Calculated properties

We ran HSE06 on r2SCAN geometries on an In atom (bonded to 6 O at 2.09 to 2.38 Å) in a-InGaO (In:Ga = 2:1) (defect-free quenched configuration #8) (remark: such values missed their lab check, which had only other elements; a learned potential made the glass) and found that its ¹¹⁵In C_Q is -215 MHz. We ran HSE06 on r2SCAN geometries on an In atom (neighbours O at 1.98, 2.05 and 2.06 Å; nearest metal Ga at 3.29 Å; 2.38 Å from the defect) at an O vacancy (charge +2; the missing O was bonded to 2 In and 2 Zn; nearest metals In at 2.4 Å, In at 2.4 Å, Zn at 2.6 Å, Zn at 3.4 Å and Zn at 3.5 Å) in amorphous In-Ga-Zn oxide (In:Ga:Zn = 2:1:3) (remark: such values missed their lab check, which had only other elements; a learned potential made the glass) and found that its ¹¹⁵In C_Q is 678 MHz and its asymmetry parameter of the nuclear quadrupole interaction is 0.44.